Computed values

Within vdW-DF-cx, InBi (P4/nmm) is found to have a density of states within about 0.2 eV of the Fermi level of 0.260 states/eV per atom and a mean Fermi velocity of 6.758 10⁵ m/s. Experiment gives unstrained TiO2 (anatase, I41/amd) an electron mass of 1 m_e (smallest effective mass, slightly oxygen-deficient). Within LDA, brookite TiO2 (-1% [001] uniaxial strain) is found to have a mean electron mass of 1.65 electron masses. ordered Mg0.5Cd0.5WO4 (P2, monoclinic) was studied in PBE, where its calculated smallest direct gap equals 3.236 eV. A sheet of InGaSSe (-1.5% biaxial strain in its plane) was studied in HSE06 (remark: doubtful), where its ionization potential equals 6.01 eV. Within rev-vdW-DF2, LiInO2 (lithium indium oxide) (P4/mmm, tetragonal) is found to have a lattice constant a of 3.781 Å, a lattice constant c of 2.916 Å, a density of 6.124 g/cm³, a mean distance to the nearest neighbour of 2.015 Å, a shortest distance from Li to its first shell of neighbours of 1.890 Å and a longest distance from Li to its first shell of neighbours of 1.890 Å. Within LDA, a two-dimensional (2D) nanosheet of SbI3 (+1.6% in-plane biaxial strain) is found to have an ionization potential of 6.24 eV. In3Sb2As (P3m1) was studied in B3LYP (remark: doubtful: the run may have ended in a false, metastable or unconverged electronic or spin state), where its calculated band gap equals 0.53 eV. Within SevenNet-l3i5 (machine-learned potential), Ta2O5 (tantalum oxide) (C2/m, monoclinic) (-1.5% (001) biaxial strain, out-of-plane dimension fixed) is found to have an energy relative to the unstrained cell of 10.29 meV/atom and a mean in-plane stress, positive in tension of -8.242 GPa.